First-principles data

At the PBEsol on r²SCAN+rVV10 geometries level, a slab model of the monoclinic HfO2 (-111) surface (P21/c, free-standing, 5 cation layers) (with 5 adsorbed H2O per face in a 44 Å² surface unit cell) (remark: not checked against measurements) shows a relative energy ΔE taking the bulk m-phase (P21/c) and isolated H2O at 0 K as zero of -224.4 meV per cation.